bare β-Ga2O3(010), reaction Ga* + SnCl4(g) → [1 Sn in Ga's place, with 1 Cl adsorbed]* + GaCl3(g) at a top Ga atom (originally bonded to 3 O), 1.37 nm² cell | ωB97M-V//r2SCAN+rVV10 (remark: not checked against measurements; the surface is metastable, as it has a lower form) | ΔE$_{rxn}$ of the conversion: -0.65 eV
adsorbate-free wurtzite ZnO(10$\bar{1}$0), reaction Zn* + SnCl4(g) → [1 Sn in Zn's place, with 2 Cl adsorbed]* + ZnCl2(g) at a top Zn atom (originally bonded to 3 O), lateral cell area of 1.34 nm² | rev-vdW-DF2//r2SCAN+rVV10 (remark: not checked against measurements) | ΔE$_{rxn}$ of the conversion: -1.53 eV
MgO(100) at zero adsorbate coverage, reaction Mg* + HfCl4(g) → [1 Hf in Mg's place, with 2 Cl adsorbed]* + MgCl2(g) at a top Mg atom (originally bonded to 5 O), lateral cell area of 1.41 nm² | r2SCAN+rVV10 (remark: not checked against measurements) | ΔE$_{rxn}$ of the conversion: -1.12 eV
pristine monoclinic HfO$_{2}$($\bar{1}$11), reaction Hf* + 2 GaCl3(g) → [2 Ga in Hf's place, with 2 Cl adsorbed]* + HfCl4(g) at a top Hf atom (originally bonded to 6 O), lateral cell area of 1.31 nm² | RPBE//r2SCAN+rVV10 (remark: not checked against measurements) | ΔE$_{rxn}$ of the conversion: 0.27 eV
bare rutile-phase SnO$_{2}$(110) slab, reaction Sn* + MoF6(g) → [1 Mo in Sn's place, with 2 F adsorbed]* + SnF4(g) at a top Sn atom (originally bonded to 5 O), lateral cell area of 1.29 nm² | HSE06-D3(BJ)//r2SCAN+rVV10 (remark: not checked against measurements; sensitive to the slab's thickness) | ΔE$_{rxn}$ of the conversion: -0.60 eV
bare bixbyite In2O3(111), reaction In* + ZrCl4(g) → [1 Zr in In's place, with 1 Cl adsorbed]* + InCl3(g) at a top In atom (originally bonded to 5 O), 1.78 nm² cell | HSE06-D3(BJ)//r2SCAN+rVV10 (remark: not checked against measurements) | ΔE$_{rxn}$ of the conversion: -2.31 eV
bare a-Al$_{2}$O$_{3}$, reaction Al* + WF6(g) → [1 W in Al's place, with 3 F adsorbed]* + AlF3(g) at a top Al atom (originally bonded to 3 O), lateral cell area of 1.11 nm² | r2SCAN+rVV10 (remark: not checked against measurements; one patch of a glass that a learned potential made) | ΔE$_{rxn}$ of the conversion: -2.95 eV